When VW (Fd-3m) is calculated with MS-PBEl, the density of states within about 0.2 eV of the Fermi level is 0.916 states/eV per atom and the mean Fermi velocity is 5.068 10⁵ m/s. We ran TM on HfAg2 (P6/mmm) (on the lattice of HfCu2) and found that its density of states within about 0.2 eV of the Fermi level is 0.488 states/eV per atom and its mean Fermi velocity is 5.453 10⁵ m/s. We ran DFT-r2SCAN on Cu3Zn5 (Cmmm) (on the lattice of Pt3Zn5) and found that its density of states within about 0.2 eV of the Fermi level is 0.239 states/eV per atom. We ran DFT-r2SCAN on CrMn2Si (Fm-3m, cubic) and found that its density of states within about 0.2 eV of the Fermi level is 0.641 states/eV per atom, its mean Fermi velocity is 2.373 10⁵ m/s, its shear modulus (Hill average) is 142.1 GPa, its Young's modulus (Hill average) is 366.3 GPa, its elastic constant C11 is 462.7 GPa and its elastic constant C12 is 202.8 GPa. When PtSi (P4/nmm) is calculated with DFT (LDA), the density of states within about 0.2 eV of the Fermi level is 0.129 states/eV per atom. When V4InC2As (P-6m2, hexagonal) is calculated with DFT-r2SCAN, the density of states within about 0.2 eV of the Fermi level is 0.620 states/eV per atom. When TaNi2 (Cmmm, orthorhombic) (at the lattice parameters of TaRh2) is calculated with DFT-r2SCAN, the density of states within about 0.2 eV of the Fermi level is 1.304 states/eV per atom. When TaNiSi (F-43m) is calculated with WC, the density of states within about 0.2 eV of the Fermi level is 0.750 states/eV per atom and the mean Fermi velocity is 3.770 10⁵ m/s. When B2 IrAl (Pm-3m, cubic) is calculated with HSE12, the density of states within about 0.2 eV of the Fermi level is 0.126 states/eV per atom. When PtAu5 (Cmmm, orthorhombic) is calculated with DFT-HSE06, the density of states within about 0.2 eV of the Fermi level is 0.229 states/eV per atom. We ran DFT-r2SCAN on Mo2RuAl (P4mm) and found that its density of states within about 0.2 eV of the Fermi level is 0.774 states/eV per atom, its mean Fermi velocity is 3.048 10⁵ m/s, its Drude plasma energy (mean over directions) is 4.257 eV, its Drude plasma energy (in the basal plane) is 4.557 eV, its Drude plasma energy (along c) is 3.580 eV and its resistivity times mean free path, ρλ (mean over directions) is 11.23 10⁻¹⁶ Ω m². When Zr3Zn (Pm-3n, cubic) is calculated with DFT-r2SCAN, the density of states within about 0.2 eV of the Fermi level is 0.857 states/eV per atom. When TaGe (P-6m2, hexagonal) is calculated with SCAN, the density of states within about 0.2 eV of the Fermi level is 0.402 states/eV per atom and the mean Fermi velocity is 6.771 10⁵ m/s. We ran DFT-HSE06 on Mo2Ru3Ni (P3m1, trigonal) and found that its density of states within about 0.2 eV of the Fermi level is 0.773 states/eV per atom, its shear modulus (Hill average) is 118.2 GPa, its Young's modulus (Hill average) is 313.2 GPa, its elastic constant C11 is 457.3 GPa, its elastic constant C12 is 268.2 GPa and its elastic constant C13 is 175.6 GPa. When AuAs (Cmcm, orthorhombic) (at the lattice parameters of AuSb) is calculated with DFT-PBEsol, the density of states within about 0.2 eV of the Fermi level is 0.451 states/eV per atom and the mean Fermi velocity is 5.771 10⁵ m/s. We ran rev-vdW-DF2+SOC on ScNiCoIn (F-43m, cubic) and found that its density of states within about 0.2 eV of the Fermi level is 0.635 states/eV per atom, its largest spin moment on one atom is 0.749 μB and its largest orbital moment on one atom, in size is 0.055 μB. We ran optB86b-vdW on Fe2AlSi2 (P-3m1, trigonal) and found that its density of states within about 0.2 eV of the Fermi level is 0.907 states/eV per atom. When Ca3Zn2Ga (P4/mmm) is calculated with DFT (LDA), the density of states within about 0.2 eV of the Fermi level is 0.546 states/eV per atom. When Ti3Sn (Pm-3m) is calculated with r2SCAN+SOC, the density of states within about 0.2 eV of the Fermi level is 1.269 states/eV per atom and the mean Fermi velocity is 2.121 10⁵ m/s. When Ru2Pt (R32, rhombohedral) is calculated with DFT-HSE06, the density of states within about 0.2 eV of the Fermi level is 0.766 states/eV per atom. We ran rVV10 on NbTaS3Se (P3m1, trigonal) and found that its density of states within about 0.2 eV of the Fermi level is 0.616 states/eV per atom, its shear modulus (Hill average) is 29.38 GPa, its Young's modulus (Hill average) is 72.84 GPa, its elastic constant C11 is 143.4 GPa, its elastic constant C12 is 31.09 GPa and its elastic constant C13 is 16.36 GPa. We ran DFT-r2SCAN on NbIrTiAl (F-43m, cubic) (remark: not the ground state) and found that its density of states within about 0.2 eV of the Fermi level is 0.319 states/eV per atom, its mean Fermi velocity is 2.575 10⁵ m/s, its spin polarisation near the Fermi level is -2.55 % and its largest spin moment on one atom is 1.726 μB. We ran DFT-r2SCAN on V5Pd (Cmmm, orthorhombic) (-0.75% strain applied along the [001] axis) and found that its density of states within about 0.2 eV of the Fermi level is 0.847 states/eV per atom, its energy relative to the unstrained cell is 0.431 meV/atom and its uniaxial stress, positive in tension is -1.582 GPa. We ran WC on ScHfRuCo (F-43m, cubic) and found that its density of states within about 0.2 eV of the Fermi level is 0.432 states/eV per atom and its mean Fermi velocity is 3.779 10⁵ m/s.